DFT results

With RPBE, we obtain for a neutral interstitial hydrogen atom (H_i) in M'-YTaO4 (24-atom supercell, referenced to the pure elements) (remark: doubtful: it includes the strain energy of another functional's geometry) an E_form of 2.4 eV.